First-principles data

At the DFT (r2SCAN) level, trigonal Tl3Y(BO3)2 (P-3m1) shows a m_e* (DOS) of 4.1 m_0, an effective conduction band density of states (300 K) of 2.1e+20 cm⁻³, an energy offset of the second conduction band from the first of 0.03 eV, an effective mass of a hole (m*_h) of 2.8 m_0, a hole density-of-states effective mass of 4.6 m_0 and an effective valence band density of states (300 K) of 2.5e+20 cm⁻³. At the DFT (r2SCAN) level, monoclinic Ca2LaPt2 (P2_1/m) shows an average Bader volume per Ca atom of 16.2 Å³, an average Bader volume per La atom of 27.2 Å³ and an average Bader volume per Pt atom of 39.7 Å³.